{"formula": "TiNb3S4Se4", "sg": "P3m1, trigonal", "xc": "r²SCAN+D3(BJ)", "remark": "doubtful: two programs disagree under rVV10", "density of states within about 0.4 eV of the Fermi level [states/eV per atom]": 0.369, "largest spin moment on one atom [μB]": 0.532}